Calculations on a single Ru adatom on one layer of pseudomorphic Ir on Cu(111) with transition-state theory on RPBE (remark: not checked against measurements; functionals disagree on its spin; the added element's arrangement is assumed; the prefactor is assumed, and may be tenfold off) yield a hopping rate per path in the easiest direction at 25 °C of 1.2e+07 s⁻¹, a hopping rate per path in the easiest direction at 100 °C of 2.1e+08 s⁻¹, a hopping rate per path in the easiest direction at 250 °C of 5.9e+09 s⁻¹ and a hopping rate per path in the easiest direction at 400 °C of 4.1e+10 s⁻¹.